DFT results

amorphous SiBCN (hydrogen content 8 at.%, cell composition Si₂₈B₂₄N₅₄C₈H₁₀), one N2 molecule
functional: PBE0-D3(BJ) on r2SCAN+rVV10 geometries
remark: not checked against measurements; the glass is a bond-switching model; for the intact gas, which may also react with the glass; in some cells counted from a lower form of the glass, or what the saddle joins is unconfirmed, or the top is approximate, as no saddle converged
median percolation barrier for diffusion through 5 glass cells, each measured from its deepest site: 1.60 eV

amorphous hydrogenated silicon carbonitride (a-SiCN:H) containing 21 at.% hydrogen (Si₄₆N₃₂C₂₆H₂₈ model), one CO molecule, at one cell's bottleneck, in a ring of 11 Si, 7 C and 4 N atoms, centred 1.87 Å from the nearest atom of the undisturbed glass, closest contact O to H 2.07 Å
functional: rev-vdW-DF2 on r2SCAN+rVV10 geometries
remark: not checked against measurements; the glass is a bond-switching model; for the intact gas, which may also react with the glass; counted from a lower form of the glass
diffusion energy barrier ΔE_diff (top of the easiest pathway through the glass, with the lowest-energy site as zero): 0.92 eV

a-Ga₂O₃, one H2O molecule, at one cell's bottleneck, centred 1.86 Å from the nearest atom of the undisturbed glass, closest contact H to O 1.37 Å
functional: rev-vdW-DF2 on r2SCAN+rVV10 geometries
remark: not checked against measurements; a learned potential made the glass; for the intact gas, which may also react with the glass; the gas reacts beyond the saddle; one of the path's saddles is unconfirmed, so the barrier may be too low; a lower site may be missing
diffusion energy barrier ΔE_diff (top of the easiest pathway through the glass, with the lowest-energy site as zero): 2.50 eV

hydrogenated silicon nitride glass (SiN:H, H atomic fraction 20%) represented by Si₄₄N₆₂H₂₆, one NH3 molecule
functional: rev-vdW-DF2 on r2SCAN+rVV10 geometries
remark: not checked against measurements; the glass is a bond-switching model; for the intact gas, which may also react with the glass; in some cells a lower path may be missing, or counted from a lower form of the glass
median percolation barrier for diffusion through 5 glass cells, each measured from its deepest site: 2.49 eV